crystal, case, theory, remark, ²⁹Si a_iso [MHz], b(²⁹Si) (A∥ = a + 2b) [MHz]
c-Si, "defect pair of substitutional aluminum and substitutional sulfur, charge 0, spin 1/2, about Cs symmetry, nucleus: Si with 3 Si at 2.32 Å, with the most spin", DD-PBE0 on HSE06 geometries, the isotropic part lacks core polarization, -108, -36.2